DFT results

compound & symmetry & case & functional & remark & result \\
\hline
Sr5O4 & I4/m & W substituting for Sr (5-fold site), 1 in 20 & DFT-HSE06 & doubtful: it includes the strain energy of another functional's geometry & ΔE_sub 5.86 eV \\
Ag₃InGa₃ & P6₃/mmc, #194 & - & DFT-r2SCAN & - & DOS within ~0.4 eV of EF 0.393 states/eV per atom \\
BaCaZn₂Sn₂(11-20) surface & P-3m1, #164 & t_film = 9.3 Å & DFT-PBEsol & - & mean distance to the closest neighbouring atom 2.864 Å; distance between the top and bottom atomic planes of the slab 7.332 Å; shortest interatomic contact 2.653 Å \\
NbNi₂Si₂(100) surface & I4/mmm, #139 & t_film = 7.2 Å & DFT (LDA) & doubtful: it includes the strain energy of another functional's geometry & surface energy per unit area 2.72 J m⁻² \\